Computed values

Calculations on Co1 Ir2 Zn1 (#119) with DFT (PBEsol) yield a lowest optical phonon at the zone centre (negative if imaginary) of 143.9 cm⁻¹.
Calculations on the Mo1 Ta1 W2 (110) surface (#225) (thickness t = 6.7 Å) with HSE03+SOC yield a work function of 4.80 eV.
Calculations on a Cd(Ag) center (site 3 of 3) in Ag6 Sn1 Zn6 (#12) (sublattice concentration 1/12) with DFT (r2SCAN) (remark: doubtful: the cells may differ in a second way, such as a distortion that only some of them made, so their differences needn't come from the stated change) yield a substitution energy of -0.06 eV.
Calculations on a Sc(Nb) center in C3 Hf2 Nb1 (#164) (sublattice concentration 1/4) with DFT (r2SCAN) yield a lattice constant a of 3.249 Å, a lattice constant c of 7.956 Å, a mean distance from the doped site to its 6 nearest neighbours of 2.308 Å and a change in volume per atom of 0.741 %.
Calculations on NbPtS3Te (Pm) with r2SCAN+D3(BJ) yield a lattice constant a of 5.772 Å, a lattice constant b of 3.521 Å, a lattice constant c of 6.040 Å, a density of 6.932 g/cm³, a mean distance to the nearest neighbour of 2.448 Å and a mean distance from Te to its 4 nearest neighbours of 2.864 Å.
With PET-OMAD-S (machine-learned potential), we obtain for Ca2 Mo1 O5 (#5) a lowest optical phonon at the zone centre (negative if imaginary) of 156.0 cm⁻¹.
Calculations on a Zn(Co) center in double perovskite Sr2CoNbO6 (#225) (sublattice concentration 1/4) with GAM (remark: doubtful: the cells may be in different spin or electronic states, so their differences needn't come from the stated change) yield a net spin moment of the cell of 13 μB.
Calculations on a 2D sheet of Br6 Cu2 Mo1 (#148) (2-layer) with HSE06+D3(BJ) (remark: doubtful) yield an electron affinity of 6.26 eV.
With HSEsol, we obtain for the Cu6 Pt1 (11-20) surface (#148) (thickness t = 10.2 Å) a density of states within about 0.2 eV of the Fermi level of 0.258 states/eV per atom.
Calculations on the V1 W1 (101) surface (#129) (thickness t = 8.2 Å) with hybrid DFT (HSE06) yield a work function of 4.26 eV.
With DFT (r2SCAN), we obtain for Al3 Pt1 Ta2 (#194) a density of states within about 0.4 eV of the Fermi level of 0.357 states/eV per atom.
With PBEsol+DMFT, we obtain for Fe14 Mn1 Zn1 (#65) a largest lasting moment of a d shell in the paramagnet of 2.894 μB and a largest instantaneous moment of a d shell of 3.244 μB.
Calculations on Co4 Nb1 W1 (#164) with WC yield a density of states within about 0.4 eV of the Fermi level of 1.494 states/eV per atom.
Calculations on the Au3 Sc1 (100) surface (#59) (thickness t = 7.2 Å) with DFT-LDA yield a density of states within about 0.2 eV of the Fermi level of 0.387 states/eV per atom.
Calculations on a neutral Va(Np) center in As2 Np1 (#129) (24-atom supercell, As-rich conditions) with DFT (r2SCAN) (remark: doubtful: it includes the strain energy of another functional's geometry) yield a formation energy of 3.14 eV.
Calculations on alpha-quartz GeO2 (P3121) with DFT (PBEsol) yield a formation energy of -1.63 eV per atom. Experimentally, it has a formation enthalpy of -551 kJ/mol (hexagonal, 298 K).
Calculations on the Al3 Hf3 Pd2 Rh1 (10-10) surface (#189) (thickness t = 12.4 Å) with r2SCAN+D3(BJ)-ATM yield a density of states within about 0.2 eV of the Fermi level of 0.613 states/eV per atom.
Calculations on a neutral Va(N) center (site 1 of 7) in C1 Mo4 N7 Zr4 (#6) (32-atom host supercell, chemical potentials taken from the elemental phases) with r2SCAN+SOC (remark: doubtful: it includes the strain energy of another functional's geometry) yield a formation energy of 2.93 eV.
Calculations on TaPt2 (I4/mmm) with DFT (r2SCAN) yield a density of states within about 0.4 eV of the Fermi level of 0.360 states/eV per atom.
With hybrid DFT (HSE06), we obtain for the (110) surface of FrTlCl3 (Fm-3m) (7.8 Å film) a surface energy of 0.10 J/m².
Calculations on the Ge2 Pd1 Y1 (110) surface (#11) (thickness t = 8.6 Å) with optPBE-vdW (remark: doubtful: it includes the strain energy of another functional's geometry) yield a surface energy of 0.94 J/m².
Calculations on the (0001) surface of CdSb2 (P-3m1) (11.0 Å film) with DFT (r2SCAN) yield a work function of 5.36 eV.
With DFT (r2SCAN), we obtain for a Sb(Sn) center (site 3 of 3) in Si3 Sn1 (#6) (sublattice concentration 1/6) a density of states within about 0.4 eV of the Fermi level of 0.195 states/eV per atom.
With DFT (PBEsol), we obtain for Ge3 N8 Si3 (#9) a mean electron effective mass of 0.38 electron masses.
Calculations on Ag2 S6 Te1 V3 (#189) with SG4 yield a computed band gap of 0.00 eV.
With PET-OMat-S (machine-learned potential), we obtain for Sr2MgAu (P4/mmm) a shear modulus (Hill average) of 11.16 GPa, a Young's modulus (Hill average) of 29.24 GPa, an elastic constant C11 of 42.50 GPa, an elastic constant C12 of 19.51 GPa, an elastic constant C13 of 21.89 GPa and an elastic constant C33 of 26.65 GPa.
Calculations on a neutral N vacancy in V4CP2N (P-3m1) (32-atom cell) with DFT-LDA yield a density of states within about 0.4 eV of the Fermi level of 0.555 states/eV per atom.
With BEEF-vdW, we obtain for the Co1 Pt2 Rh1 (11-20) surface (#166) (thickness t = 8.1 Å) (remark: doubtful: it includes the strain energy of another functional's geometry) a surface energy of 2.02 J/m².
Calculations on a F(O) center (14-fold site) in Ba3 Ga1 O5 (#140) (sublattice concentration 1/20) with r2SCAN+D3(BJ) yield a substitution energy of -4.16 eV.
Calculations on YCu4P2 (P42/mnm) with PET-OMat-S (machine-learned potential) yield a bulk modulus of 123 GPa.
Calculations on a slab model of the (100) surface of Al2 Ba3 Sn2 (about 11 Å thick, with gallium in place of the outermost aluminum) with rev-vdW-DF2 yield a density of states within about 0.2 eV of the Fermi level of 0.919 states/eV per atom.
Calculations on Se3 Te1 Zr2 (#31) with PET-OMAD-S+D3(BJ) (machine-learned potential) yield a shear modulus (Hill average) of 24.46 GPa, a Young's modulus (Hill average) of 60.91 GPa, a highest zone-centre vibration of the computed cell of 262.7 cm⁻¹ and a Poisson's ratio (Hill average) of 0.245.